Calculated properties

crystal	space group	system	theory	computed E_gap [eV]	expt.
tin sulfide SnS2	I4/m, tetragonal	+1.5% uniaxial strain parallel to [001]	HSE06@PBE	1.02	unstrained SnS2 (CdI2 type, P-3m1): band gap = 2.22 eV (single crystal, 300 K, indirect, allowed transitions, optical absorption)
indium gallium arsenide InGa3As4	P-4m2, tetragonal	with the lattice vectors of InGa3P4	PBE0	2.50	In0.25Ga0.75As (alloy, F-43m): band gap = 1.18 eV (film, strained on GaAs, optical measurement)
Cd2SiO4	I4/mmm, tetragonal	with the lattice vectors of Ca2SiO4	GW (G₀W₀@PBE)	1.77	-
tantalum oxide Ta2O5	I4/mmm, tetragonal	at a pressure of 10 GPa	SCAN	2.25	Ta2O5 (phase not stated) at ambient pressure: band gap = 4.0 eV (approximate)